First-principles data

| formula | symmetry | system | method | remark | result |
|---|---|---|---|---|---|
| HfZrCS | P-3m1 | - | HISS | - | average DOS within approximately ±0.4 eV of the Fermi level 0.170 states/eV per atom |
| Hf4ZrN4 | I4/m | W substitutional on Hf (W(Hf)), on 1 of 16 sublattice sites | r2SCAN meta-GGA | - | average DOS within approximately ±0.4 eV of the Fermi level 0.374 states/eV per atom |
| CaRh3Sn2 | P6mm | - | r2SCAN+SOC | - | average DOS within approximately ±0.4 eV of the Fermi level 0.475 states/eV per atom |
| NbIr8 | I4/mmm | neutral vacancy on the Ir sublattice (V(Ir)) (next to 11 Ir and 1 Nb), 27 atoms/cell | r2SCAN meta-GGA | - | average DOS within approximately ±0.4 eV of the Fermi level 0.923 states/eV per atom |
| Ca2Cu4Zn3Al | P-4m2 | neutral Cu-on-Zn antisite (5-fold site), 30-atom cell | HISS | - | average DOS within approximately ±0.4 eV of the Fermi level 0.334 states/eV per atom |
| Ag2Cu | P4/nmm | Pd substitutional on Ag (Pd(Ag)) (13-fold site), on 1 of 16 sublattice sites | r2SCAN meta-GGA | - | average DOS within approximately ±0.4 eV of the Fermi level 0.278 states/eV per atom |
| TaMo3Se8 | Pm | As substitutional on Se (As(Se)) (site 7 of 8), As doping level: 6.25% | r2SCAN meta-GGA | doubtful: the average over energy may be far from the value at the Fermi level itself, and can even change the other way | average DOS within approximately ±0.4 eV of the Fermi level 0.340 states/eV per atom |
| Y4Ni2SiGe3 | Cm | - | WC | - | average DOS within approximately ±0.4 eV of the Fermi level 0.648 states/eV per atom |
| Pt2Pd3 | I4/mmm | - | rev-vdW-DF2 | - | average DOS within approximately ±0.4 eV of the Fermi level 1.665 states/eV per atom |
| TiVInC | P-3m1 | neutral vacancy on the C sublattice (v(C)) (next to 6 V), 32 atoms/cell | DFT (PBEsol) | - | average DOS within approximately ±0.4 eV of the Fermi level 0.552 states/eV per atom |
| CaHf3N4 | P63/mmc | neutral N interstitial (N(i)), 48 atoms/cell | MS-B86bl | - | average DOS within approximately ±0.4 eV of the Fermi level 0.207 states/eV per atom |
| V5Mo3 | P4/mmm | W substituting for Mo (site 2 of 2), 1 in 12 | r2SCAN meta-GGA | - | average DOS within approximately ±0.4 eV of the Fermi level 1.082 states/eV per atom |
| HfIr6Si4 | P-6m2 | neutral Hf-on-Ir antisite (12-fold site), 33-atom cell | HSEsol | - | average DOS within approximately ±0.4 eV of the Fermi level 0.307 states/eV per atom |
| La3Fe2Cu2Si4 | Immm | neutral interstitial B atom (B(i)), 33 atoms/cell | r2SCAN meta-GGA | - | average DOS within approximately ±0.4 eV of the Fermi level 0.580 states/eV per atom |
| Sc4SbS3 | P63/mmc | Mn substituting for Sb, 1 in 6 | r2SCAN+rVV10 | - | average DOS within approximately ±0.4 eV of the Fermi level 0.488 states/eV per atom; spin polarization ratio near the Fermi energy -1.52 %; net magnetic moment of the simulation cell (spin only) 4.334 μB; maximum site-projected spin moment 4.488 μB |
| CaLaPd5As2 | P4/mmm | - | r2SCAN meta-GGA | - | average DOS within approximately ±0.4 eV of the Fermi level 0.302 states/eV per atom |
| Co6Ga5Ge | Cmmm | neutral vacancy on the Co sublattice (V(Co)) (next to 6 Co, 7 Ga and 1 Ge), 36 atoms/cell | r2SCAN meta-GGA | - | average DOS within approximately ±0.4 eV of the Fermi level 0.449 states/eV per atom; spin polarization ratio near the Fermi energy 17.97 %; net magnetic moment of the simulation cell (spin only) 7.893 μB; maximum site-projected spin moment 0.835 μB |
| AgAu4Sn | C2/m | - | DFT (PBEsol) | - | average DOS within approximately ±0.4 eV of the Fermi level 0.268 states/eV per atom; ΔE_mix vs. C2/m Ag5Sn and C2/m Au5Sn -28.88 meV/atom |
| Hf5ZrCoIn2 | Amm2 | - | BEEF-vdW | - | average DOS within approximately ±0.4 eV of the Fermi level 1.041 states/eV per atom; ΔE_mix vs. P-62m Zr6CoIn2 and P-62m Hf6CoIn2 8.546 meV/atom |
| La3Pt8Zn | Cm | neutral vacancy on the Pt sublattice (V(Pt)) (site 3 of 4), 36 atoms/cell | HSE06 hybrid DFT | - | average DOS within approximately ±0.4 eV of the Fermi level 0.365 states/eV per atom |
| Y5Ni2Te | Fmmm | - | HSE06 hybrid DFT | - | average DOS within approximately ±0.4 eV of the Fermi level 0.693 states/eV per atom |
| Sr2AuZn3 | Fmmm | Cd substitutional on Zn (Cd(Zn)) (site 2 of 2), on 1 of 18 sublattice sites | HSEsol | - | average DOS within approximately ±0.4 eV of the Fermi level 0.526 states/eV per atom |
| Ba2SrAu3In9 | Fmm2 | - | r2SCAN meta-GGA | - | average DOS within approximately ±0.4 eV of the Fermi level 0.394 states/eV per atom; ΔE_mix vs. I4mm BaAuIn3 and I4mm SrAuIn3 2.066 meV/atom |
| Ba3Au2Zn2P4 | P-3m1 | Ag substitutional on Zn (Ag(Zn)), on 1 of 8 sublattice sites | r2SCAN meta-GGA | - | average DOS within approximately ±0.4 eV of the Fermi level 0.083 states/eV per atom |
| TaN (tantalum nitride) | P-62m | Zn substitutional on Ta (Zn(Ta)) (6-fold site), on 1 of 18 sublattice sites | rev-vdW-DF2 | - | average DOS within approximately ±0.4 eV of the Fermi level 0.159 states/eV per atom |
| Ti6Rh7Al16 | Fm-3m | neutral Rh-on-Ti antisite defect (Rh(Ti)), 29 atoms/cell | DFT (PBEsol) | - | average DOS within approximately ±0.4 eV of the Fermi level 0.498 states/eV per atom |
| Ag2AuIn2Sb2 | P-1 | - | DFT (PBEsol) | - | average DOS within approximately ±0.4 eV of the Fermi level 0.349 states/eV per atom |
| Nb4Ni3Pt | Fmm2 | - | SG4 | - | average DOS within approximately ±0.4 eV of the Fermi level 0.980 states/eV per atom |
| Mg2YPt9 | P4/mmm | In substitutional on Mg (In(Mg)), on 1 of 4 sublattice sites | DFT (PBEsol) | - | average DOS within approximately ±0.4 eV of the Fermi level 0.728 states/eV per atom |
| ZrTi2V3C6 | P-1 | - | HSE12s | - | average DOS within approximately ±0.4 eV of the Fermi level 0.325 states/eV per atom |
| W4Rh5Zn | P4/mmm | - | OFR2 | - | average DOS within approximately ±0.4 eV of the Fermi level 0.521 states/eV per atom |
| Ir2Pt | P-3m1 | - | HSE06 hybrid DFT | - | average DOS within approximately ±0.4 eV of the Fermi level 0.837 states/eV per atom |